Computed values

Compound; System; Theory; Remark; Result
the reaction SiF* → F* + Si* on Si-terminated CoSi2(111); -; rev-vdW-DF2; "this method missed its lab check; the saddle has no imaginary mode on a rigid slab"; activation barrier from the adsorbed reactant 0.91 eV
splitting of chemisorbed PF2 into adsorbed PF and a fluorine adatom on Si-terminated MoSi2(112) with the tetragonal structure; -; r2SCAN+rVV10//rev-vdW-DF2; the same calculation in rev-vdW-DF2 missed its lab check; activation barrier from the adsorbed reactant 0.76 eV
loss of one Cl atom from adsorbed AlHCl to the Al/Rh-terminated RhAl(110) surface, leaving AlH* and Cl*; -; optB88-vdW//rev-vdW-DF2; "the same calculation in rev-vdW-DF2 missed its lab check; a bond is so stretched that an adsorbate may be little more than its pieces"; activation barrier from the adsorbed reactant 0.75 eV
elementary step Si2H6_ad → 2 SiH3_ad on Ru(0001) with an O precoverage of 5.9 × 10¹⁴ atoms/cm²; 1.02 nm² cell; RPBE//rev-vdW-DF2; "an adsorbate has partly split; it may split as it lands"; activation barrier from the adsorbed reactant 0.53 eV
transfer of one hydrogen atom from adsorbed MoO(NH) to the Mo/N-terminated β-Mo2N(001) surface to leave adsorbed MoON; -; RPBE//rev-vdW-DF2; -; activation barrier from the adsorbed reactant 1.64 eV
the reaction SiO* → O* + Si* on Mo(110) precovered with 16.9 Si per nm²; 1.12 nm² cell; RPBE//rev-vdW-DF2; the barrier may be too high, as the path starts above the reactants' lowest state; "activation barrier from the adsorbed reactant 0.64 eV; energy of the transition state relative to the gas-phase reactant -0.81 eV; energy of the transition state less that on the clean surface, both relative to the gas 1.77 eV"
the reaction Ir(CH2CHCH2)* → Ir(CH2CCH2)* + H* on Ir(211); -; RPBE//rev-vdW-DF2; -; activation barrier from the adsorbed reactant 0.87 eV
CH3C(CH)CH* → CH3CCH* + CH* on W(110); -; RPBE//rev-vdW-DF2; -; activation barrier from the adsorbed reactant 0.21 eV
elementary step AlCl3I* + * → AlCl3* + I* on θ-CuAl2(001) with Al termination; -; RPBE//rev-vdW-DF2; -; activation barrier from the adsorbed reactant 0.01 eV
the reaction Ti(N(CH3)2)(NH2)* → Ti(HN(CH3)2)(NH)* on N/Ti-terminated TiN(100); -; RPBE//rev-vdW-DF2; -; activation barrier from the adsorbed reactant 1.77 eV
the reaction CCCCC* → CCC* + C2* on Al-terminated γ-TiAl(110); -; optB88-vdW//rev-vdW-DF2; "the same calculation in rev-vdW-DF2 missed its lab check; the saddle has no imaginary mode on a rigid slab; the barrier may be too low, as DFT didn't follow the whole path"; activation barrier from the adsorbed reactant 1.24 eV
loss of one Br atom from adsorbed NbBr4 to the surface, forming NbBr3* and Br*, on Si-terminated NbSi2(10-12); -; r2SCAN+rVV10//rev-vdW-DF2; the same calculation in rev-vdW-DF2 missed its lab check; activation barrier from the adsorbed reactant 0.11 eV
H2* → 2 H* on Rh(111); -; r2SCAN+rVV10//rev-vdW-DF2; "the same calculation in rev-vdW-DF2 missed its lab check; it probably has a faster way to split; the slab's lower magnetic state isn't used"; "activation barrier from the adsorbed reactant 0.01 eV; energy of the transition state relative to the gas-phase reactant -0.64 eV"
dissociation of adsorbed CHCHC into adsorbed CHC and CH on the Si-terminated NiSi2(111) surface; -; r2SCAN+rVV10//rev-vdW-DF2; "the same calculation in rev-vdW-DF2 missed its lab check; a much lower path may exist"; activation barrier from the adsorbed reactant 2.91 eV
the reaction BHN(C(CH3)(NCH3))(CH3)* → BN(C(CH3)(NCH3))(CH3)* + H* on Ni(111); -; rev-vdW-DF2; this method missed its lab check; activation barrier from the adsorbed reactant 0.08 eV
the reaction CH3C(CH3)OH* → CH3C(CH3)O* + H* on Co(0001); -; optB88-vdW//rev-vdW-DF2; the same calculation in rev-vdW-DF2 missed its lab check; activation barrier from the adsorbed reactant 0.74 eV
the reaction Ru(dmbd)(CO)2* → Ru(CO)2* + dmbd* on Ru/Si-terminated CsCl-type RuSi(110); dmbd: 2,3-dimethylbutadiene; RPBE//rev-vdW-DF2; the saddle has no imaginary mode on a rigid slab; activation barrier from the adsorbed reactant 1.39 eV
fragmentation of surface-bound SiH3OCH(CH2N(CH3)2)(CH3) into SiH3 and 1-dimethylamino-2-propanolate (dmap) adsorbates on δ-Ni2Si(100) with nickel termination (lattice constants b < a < c); dmap: 1-dimethylamino-2-propoxide; r2SCAN+rVV10//rev-vdW-DF2; "the same calculation in rev-vdW-DF2 missed its lab check; it probably has a faster way to split"; "activation barrier from the adsorbed reactant 1.53 eV; energy of the transition state relative to the gas-phase reactant -2.00 eV"
loss of one F atom from adsorbed SiFN(CH3)2 to the Ni/Si-terminated NiSi(111) surface, leaving SiN(CH3)2* and F*; -; RPBE//rev-vdW-DF2; the surface itself rearranges; activation barrier from the adsorbed reactant 0.75 eV
H2* → 2 H* on Cu(111); -; RPBE//rev-vdW-DF2; -; "activation barrier from the adsorbed reactant 0.75 eV; energy of the transition state relative to the gas-phase reactant 0.77 eV"